- Ru9Hg3B2C (space group P-3m1): MS2 (remark: doubtful: it includes the strain energy of another functional's geometry) alloy formation enthalpy from the Pm3̄m parent compounds Ru₃HgC and Ru₃HgB 0.721 meV per atom